Computed values

formula & system & functional & out-of-plane distance from the center plane of the sheet [Å] & net atomic charge of Ir from Bader analysis [e] & Hirshfeld moment on Ir [μB] & net spin magnetization [μB] & minimum Ir–Ti separation [Å] & minimum Ir–S separation [Å] \\
\hline
one Ir atom on free-standing monolayer 1T-TiS2 with two S vacancies, one in each face and as close as they can be & at the transition state for passing through & r2SCAN+rVV10 & 0.86 & -0.64 & 0.24 & 2.99 & 2.37 & 2.39 \\